Calculated properties

Cu5Al [P-62m]
functional: r²SCAN
magnetic moment per atom: 0.00 Bohr magnetons per atom

Ce4Li3O4S4 [I-42m, no. 121]
functional: r²SCAN
remark: the magnetic order is undecided
magnetic moment per atom: 0.00 Bohr magnetons per atom

VGa20Sc11O48 [F222, no. 22]
functional: r²SCAN
remark: the magnetic order is undecided
magnetic moment per atom: 0.03 Bohr magnetons per atom

SO2F2 [P41212]
functional: r²SCAN+rVV10
magnetic moment per atom: 0.00 Bohr magnetons per atom

Cd3Pd12Mg [Im-3m, no. 229]
functional: r²SCAN
magnetic moment per atom: 0.00 Bohr magnetons per atom

stannite CCdTS [I-42m, no. 121]
functional: r²SCAN
magnetic moment per atom: 0.00 Bohr magnetons per atom

Si2Te [Cmcm, no. 63]
functional: r²SCAN+U+rVV10
magnetic moment per atom: 0.00 Bohr magnetons per atom

Hf2N (dihafnium nitride) [P4_2/mnm, no. 136]
functional: r²SCAN+rVV10
magnetic moment per atom: 0.00 Bohr magnetons per atom

PtGeSe [Pca2_1, no. 29]
functional: r²SCANh
magnetic moment per atom: 0.00 Bohr magnetons per atom

AlZn2Pt [F-43m, no. 216]
functional: r²SCAN
magnetic moment per atom: 0.00 Bohr magnetons per atom

InZnPS [R3m, no. 160]
functional: HSE06
magnetic moment per atom: 0.00 Bohr magnetons per atom

ReNa2O3 [P6_3/mcm, no. 193]
functional: r²SCAN
magnetic moment per atom: 0.00 Bohr magnetons per atom

Cu2CoO3 [Pmmn]
functional: r²SCAN
magnetic moment per atom: 0.00 Bohr magnetons per atom

NiSnCl6 (nickel chlorostannate) [P-31c, no. 163]
functional: r²SCAN+U+rVV10
magnetic moment per atom: 0.00 Bohr magnetons per atom

Sc18MgY8N27 [P-3m1, no. 164]
functional: r²SCANh
magnetic moment per atom: 0.00 Bohr magnetons per atom

VAlO3 [R-3, no. 148]
functional: r²SCAN+U
remark: the magnetic order is undecided
magnetic moment per atom: 0.00 Bohr magnetons per atom

AlRh2Li [Fm-3m, no. 225]
functional: r²SCAN
magnetic moment per atom: 0.00 Bohr magnetons per atom

low-temperature trilithium arsenate
functional: PBE0
magnetic moment per atom: 0.00 Bohr magnetons per atom

Pt5GeP [P4/mmm]
functional: r²SCAN
magnetic moment per atom: 0.00 Bohr magnetons per atom

AlCo3Sc2 [R-3m, no. 166]
functional: r²SCAN+rVV10
remark: the magnetic order is undecided
magnetic moment per atom: 0.00 Bohr magnetons per atom

Ga2Pd6Ca3 [Im-3m, no. 229]
functional: r²SCAN
magnetic moment per atom: 0.00 Bohr magnetons per atom

Na4AlHfSi2O12P [Cc, no. 9]
functional: r²SCAN
magnetic moment per atom: 0.00 Bohr magnetons per atom

MnP-type PdSi [Pnma]
functional: LDA
magnetic moment per atom: 0.00 Bohr magnetons per atom

Ag3YCl6 [R-3, no. 148]
functional: r²SCAN
magnetic moment per atom: 0.00 Bohr magnetons per atom